formula & system & theory & result \\
\hline
TS1 for Si–O cleavage by H3PO4 in the SiO2 cluster model Si(OSiH3)2Cl-OSiH3 in aqueous solution & 3 further explicit waters, etchant at 1 mol/L, associative path; at this point: Si-O forms & ωB97M-V/SMD//B3LYP-D4 & Si-O Wiberg bond order (bond to the leaving group) 0.76; intrinsic atomic orbital charge on the central Si 1.76 e; intrinsic atomic orbital charge on the leaving O -1.00 e; Si-O Wiberg bond order (forming bond) 0.21 \\
first intermediate in the aqueous cleavage of the Si-O bond of Si(OH)2F-OSi(OH)3 (a cluster model of SiO2) by water (helped by H2PO4⁻) & 3 further explicit waters, etchant at 1 mol/L, associative path; at this point: adduct & ωB97M-V/SMD//B3LYP-D4 & Si-O Wiberg bond order (bond to the leaving group) 0.67; intrinsic atomic orbital charge on the central Si 1.93 e; intrinsic atomic orbital charge on the leaving O -1.03 e \\
1st TS for Si-O cleavage with OH⁻(aq) as the etching species and the Si(OH)3-OSiH3 cluster standing in for SiO2 & 4 further explicit waters, etchant at 1 mol/L, associative path; at this point: Si-O forms and H transfer & ωB97M-V/SMD//B3LYP-D4 & Si-O Wiberg bond order (bond to the leaving group) 0.65; intrinsic atomic orbital charge on the central Si 1.89 e; intrinsic atomic orbital charge on the leaving O -1.03 e; Si-O Wiberg bond order (forming bond) 0.22 \\
intermediate in the aqueous cleavage of the Si-O bond of Si(OSiH3)2F-OSiH3 (a cluster model of SiO2) by HF2⁻ with NH4⁺ & 3 further explicit waters, etchant at 1 mol/L, its parts already together, associative path; at this point: adduct & ωB97M-V/SMD//B3LYP-D4 & Si-O Wiberg bond order (bond to the leaving group) 0.70; intrinsic atomic orbital charge on the central Si 1.93 e; intrinsic atomic orbital charge on the leaving O -1.01 e \\
first intermediate in the aqueous cleavage of the Si-O bond of SiF3-OSi(OH)3 (a cluster model of SiO2) by water (helped by H2PO4⁻) & 3 further explicit waters, etchant at 1 mol/L, associative path; at this point: adduct & ωB97M-V/SMD//B3LYP-D4 & Si-O Wiberg bond order (bond to the leaving group) 0.70; intrinsic atomic orbital charge on the central Si 2.04 e; intrinsic atomic orbital charge on the leaving O -1.03 e \\
the second intermediate in the aqueous cleavage of the Si-O bond of SiH2(OSiH3)-OSiH3 (a cluster model of hydrogen silsesquioxane) by HF with H3O⁺ & 3 further explicit waters, etchant at 1 mol/L, its parts already together, associative path; at this point: adduct & ωB97M-V/SMD//B3LYP-D4 & Si-O Wiberg bond order (bond to the leaving group) 0.70; intrinsic atomic orbital charge on the central Si 1.40 e; intrinsic atomic orbital charge on the leaving O -0.99 e; Si-F Wiberg bond order (new bond) 0.56 \\
first transition state for Si-O bond breaking in aqueous etching of SiO2 (cluster model Si(OH)3-OSiH3, H2O attack assisted by H3PO4) & 3 further explicit waters, etchant at 1 mol/L, associative path; at this point: Si-O forms & ωB97M-V/SMD//B3LYP-D4 & Si-O Wiberg bond order (bond to the leaving group) 0.63; intrinsic atomic orbital charge on the central Si 1.89 e; intrinsic atomic orbital charge on the leaving O -1.01 e; Si-O Wiberg bond order (forming bond) 0.24 \\
third transition state in the aqueous cleavage of the Si-O bond of Si(OH)F2-OSiH3 (a cluster model of SiO2) by acid hydrolysis with H3O⁺ & 3 further explicit waters, etchant at 1 mol/L, associative path; at this point: H transfer & ωB97M-V/SMD//B3LYP-D4 & Si-O Wiberg bond order (bond to the leaving group) 0.39; intrinsic atomic orbital charge on the central Si 2.00 e; intrinsic atomic orbital charge on the leaving O -0.83 e \\
third transition state in the aqueous cleavage of the Si-O bond of Si(CH3)(OH)2-OSi(OH)3 (a cluster model of a low-k organosilicate) by HF with H3O⁺ & 3 further explicit waters, etchant at 1 mol/L, its parts already together, associative path; at this point: H transfer & ωB97M-V/SMD//B3LYP-D4 & Si-O Wiberg bond order (bond to the leaving group) 0.31; intrinsic atomic orbital charge on the central Si 1.85 e; intrinsic atomic orbital charge on the leaving O -0.87 e \\
third intermediate in the aqueous cleavage of the Si-O bond of Si(OH)F2-OSiH3 (a cluster model of SiO2) by water (helped by H3PO4) & 3 further explicit waters, etchant at 1 mol/L, associative path; at this point: adduct & ωB97M-V/SMD//B3LYP-D4 & Si-O Wiberg bond order (bond to the leaving group) 0.38; intrinsic atomic orbital charge on the central Si 1.98 e; intrinsic atomic orbital charge on the leaving O -0.85 e \\
the fourth transition state in the aqueous cleavage of the Si-O bond of SiF3-OSiH3 (a cluster model of SiO2) by HF2⁻ & 3 further explicit waters, etchant at 1 mol/L, associative path; at this point: Si-O breaks & ωB97M-V/SMD//B3LYP-D4 & Si-O Wiberg bond order (bond to the leaving group) 0.04; intrinsic atomic orbital charge on the central Si 2.08 e; intrinsic atomic orbital charge on the leaving O -0.89 e \\
aqueous Si(OSiH3)(CH3)2-OSiH3 & before any attack on the bond shown by the dash & ωB97M-V/SMD//B3LYP-D4 & Si-O Wiberg bond order (bond to the leaving group) 0.71; intrinsic atomic orbital charge on the central Si 1.73 e; intrinsic atomic orbital charge on the leaving O -1.01 e; HOMO energy -10.277 eV; LUMO energy (may be a diffuse state) 0.916 eV \\
the second transition state in the aqueous cleavage of the Si-O bond of Si(OH)3-OSiH3 (a cluster model of SiO2) by OH⁻ & 3 further explicit waters, etchant at 1 mol/L, associative path; at this point: Si-O breaks & ωB97M-V/SMD//B3LYP-D4 & Si-O Wiberg bond order (bond to the leaving group) 0.24; intrinsic atomic orbital charge on the central Si 1.89 e; intrinsic atomic orbital charge on the leaving O -1.05 e \\
third intermediate in the aqueous cleavage of the Si-O bond of Si(NHSiH3)2(OH)-OSiH3 (a cluster model of silicon oxynitride) by acid hydrolysis with H3O⁺ & 3 further explicit waters, etchant at 1 mol/L, associative path; at this point: adduct & ωB97M-V/SMD//B3LYP-D4 & Si-O Wiberg bond order (bond to the leaving group) 0.59; intrinsic atomic orbital charge on the central Si 1.78 e; intrinsic atomic orbital charge on the leaving O -1.02 e \\
the second intermediate in the aqueous cleavage of the Si-O bond of Si(OSiH3)F2-OSiH3 (a cluster model of SiO2) by HF & 2 further explicit waters, etchant at 1 mol/L, associative path; at this point: adduct & ωB97M-V/SMD//B3LYP-D4 & Si-O Wiberg bond order (bond to the leaving group) 0.43; intrinsic atomic orbital charge on the central Si 2.03 e; intrinsic atomic orbital charge on the leaving O -0.86 e \\
first intermediate in the aqueous cleavage of the Si-O bond of Si(OSiH3)3-OH (a cluster model of SiO2) by HF with acetic acid & 3 further explicit waters, etchant at 1 mol/L, its parts already together, associative path; at this point: adduct & ωB97M-V/SMD//B3LYP-D4 & Si-O Wiberg bond order (bond to the leaving group) 0.67; intrinsic atomic orbital charge on the central Si 1.90 e; intrinsic atomic orbital charge on the leaving O -0.84 e; Si-F Wiberg bond order (new bond) 0.46 \\
third transition state in the aqueous cleavage of the Si-O bond of Si(NHSiH3)2(OH)-OSiH3 (a cluster model of silicon oxynitride) by acid hydrolysis with H3O⁺ & 3 further explicit waters, etchant at 1 mol/L, associative path; at this point: Si-O forms & ωB97M-V/SMD//B3LYP-D4 & Si-O Wiberg bond order (bond to the leaving group) 0.66; intrinsic atomic orbital charge on the central Si 1.80 e; intrinsic atomic orbital charge on the leaving O -1.02 e; Si-O Wiberg bond order (forming bond) 0.16 \\
first intermediate in the aqueous cleavage of the Si-O bond of SiF3-OSi(OH)3 (a cluster model of SiO2) by water (helped by HF) & 3 further explicit waters, etchant at 1 mol/L, associative path; at this point: adduct & ωB97M-V/SMD//B3LYP-D4 & Si-O Wiberg bond order (bond to the leaving group) 0.70; intrinsic atomic orbital charge on the central Si 2.05 e; intrinsic atomic orbital charge on the leaving O -1.03 e \\
the second transition state in the aqueous cleavage of the Si-O bond of Si(CH3)3-OSi(OH)3 (a cluster model of a silylated oxide or low-k film) by NH2O⁻ & 3 further explicit waters, etchant at 1 mol/L, associative path; at this point: Si-O breaks & ωB97M-V/SMD//B3LYP-D4 & Si-O Wiberg bond order (bond to the leaving group) 0.22; intrinsic atomic orbital charge on the central Si 1.52 e; intrinsic atomic orbital charge on the leaving O -1.05 e \\
first intermediate in the aqueous cleavage of the Si-O bond of SiH(OSiH3)2-OSiH3 (a cluster model of hydrogen silsesquioxane) by HF with H3O⁺ & 3 further explicit waters, etchant at 1 mol/L, its parts already together, associative path; at this point: adduct & ωB97M-V/SMD//B3LYP-D4 & Si-O Wiberg bond order (bond to the leaving group) 0.67; intrinsic atomic orbital charge on the central Si 1.67 e; intrinsic atomic orbital charge on the leaving O -0.99 e; Si-F Wiberg bond order (new bond) 0.51 \\
the second transition state in the aqueous cleavage of the Si-O bond of SiF3-OH by H3PO4 & 3 further explicit waters, etchant at 1 mol/L, associative path; at this point: Si-O forms & ωB97M-V/SMD//B3LYP-D4 & Si-O Wiberg bond order (bond to the leaving group) 0.64; intrinsic atomic orbital charge on the central Si 2.01 e; intrinsic atomic orbital charge on the leaving O -0.84 e; Si-O Wiberg bond order (forming bond) 0.06 \\
second transition state in the aqueous cleavage of the Si-O bond of Si(CH3)3-OSiH3 (a cluster model of a low-k organosilicate) by HO2⁻ (keeping its O-O bond) & 3 further explicit waters, etchant at 1 mol/L, associative path; at this point: Si-O breaks & ωB97M-V/SMD//B3LYP-D4 & Si-O Wiberg bond order (bond to the leaving group) 0.22; intrinsic atomic orbital charge on the central Si 1.52 e; intrinsic atomic orbital charge on the leaving O -1.02 e \\
the first transition state in the aqueous cleavage of the Si-O bond of Si(OH)-O at a corner of the cage Si4O6, whose other corners bear H (a cluster model of SiO2) by water & 3 further explicit waters, in pure water, associative path; at this point: Si-O forms & ωB97M-V/SMD//B3LYP-D4 & Si-O Wiberg bond order (bond to the leaving group) 0.66; intrinsic atomic orbital charge on the central Si 1.89 e; intrinsic atomic orbital charge on the leaving O -1.01 e; Si-O Wiberg bond order (forming bond) 0.21 \\
second intermediate in the aqueous cleavage of the Si-O bond of Si(OH)2-O in the ring Si(OH)2O(SiH2O)2 (a cluster model of strained SiO2) by HF with H3O⁺ & 3 further explicit waters, etchant at 1 mol/L, its parts already together, associative path; at this point: adduct & ωB97M-V/SMD//B3LYP-D4 & Si-O Wiberg bond order (bond to the leaving group) 0.30; intrinsic atomic orbital charge on the central Si 1.94 e; intrinsic atomic orbital charge on the leaving O -0.85 e; Si-F Wiberg bond order (new bond) 0.55 \\
second transition state in the aqueous cleavage of the Si-O bond of Si(CH3)3-OSi(OH)3 (a cluster model of a silylated oxide or low-k film) by HF & 3 further explicit waters, etchant at 1 mol/L, associative path; at this point: Si-O breaks and 2 H transfers & ωB97M-V/SMD//B3LYP-D4 & Si-O Wiberg bond order (bond to the leaving group) 0.40; intrinsic atomic orbital charge on the central Si 1.54 e; intrinsic atomic orbital charge on the leaving O -1.01 e \\
Si(OH)3-OSi(OH)3 cluster model of SiO2 at the second transition state of silicon–oxygen bond scission by H2F3⁻ in aqueous medium & 3 further explicit waters, etchant at 1 mol/L, associative path; at this point: Si-O breaks and H transfer & ωB97M-V/SMD//B3LYP-D4 & Si-O Wiberg bond order (bond to the leaving group) 0.36; intrinsic atomic orbital charge on the central Si 1.93 e; intrinsic atomic orbital charge on the leaving O -0.92 e \\
intermediate in the aqueous cleavage of the Si-O bond of SiH3-OH by HF with H3O⁺ & 3 further explicit waters, etchant at 1 mol/L, its parts already together, associative path; at this point: adduct & ωB97M-V/SMD//B3LYP-D4 & Si-O Wiberg bond order (bond to the leaving group) 0.25; intrinsic atomic orbital charge on the central Si 1.07 e; intrinsic atomic orbital charge on the leaving O -0.74 e; Si-F Wiberg bond order (new bond) 0.51 \\
TS1 for Si–O cleavage by H3PO4 in the SiO2 cluster model Si(OSiH3)3-OH in aqueous solution & 3 further explicit waters, etchant at 1 mol/L, associative path; at this point: Si-O forms & ωB97M-V/SMD//B3LYP-D4 & Si-O Wiberg bond order (bond to the leaving group) 0.71; intrinsic atomic orbital charge on the central Si 1.88 e; intrinsic atomic orbital charge on the leaving O -0.86 e; Si-O Wiberg bond order (forming bond) 0.27 \\
intermediate in the aqueous cleavage of the Si-O bond of Si(OH)3-OSiH3 (a cluster model of SiO2) by water & no further explicit waters, etchant at 1 mol/L, associative path; at this point: adduct & ωB97M-V/SMD//B3LYP-D4 & Si-O Wiberg bond order (bond to the leaving group) 0.59; intrinsic atomic orbital charge on the central Si 1.90 e; intrinsic atomic orbital charge on the leaving O -1.05 e \\
second intermediate in the cleavage of the Si–O bond of the SiO2 cluster model Si(OH)F2-OSiH3 by HF2⁻ in aqueous solution & 3 further explicit waters, etchant at 1 mol/L, associative path; at this point: adduct & ωB97M-V/SMD//B3LYP-D4 & Si-O Wiberg bond order (bond to the leaving group) 0.49; intrinsic atomic orbital charge on the central Si 1.95 e; intrinsic atomic orbital charge on the leaving O -0.98 e \\
the third intermediate in the aqueous cleavage of the Si-O bond of SiF3-OSi(OH)3 (a cluster model of SiO2) by HF with acetic acid & 3 further explicit waters, etchant at 1 mol/L, its parts already together, associative path; at this point: adduct & ωB97M-V/SMD//B3LYP-D4 & Si-O Wiberg bond order (bond to the leaving group) 0.35; intrinsic atomic orbital charge on the central Si 2.00 e; intrinsic atomic orbital charge on the leaving O -0.84 e \\
first transition state in the aqueous cleavage of the Si-O bond of Si(OH)F2-OSiH3 (a cluster model of SiO2) by HF with acetic acid & 3 further explicit waters, etchant at 1 mol/L, its parts already together, associative path; at this point: Si-F forms & ωB97M-V/SMD//B3LYP-D4 & Si-O Wiberg bond order (bond to the leaving group) 0.75; intrinsic atomic orbital charge on the central Si 2.02 e; intrinsic atomic orbital charge on the leaving O -1.02 e; Si-F Wiberg bond order (forming bond) 0.17 \\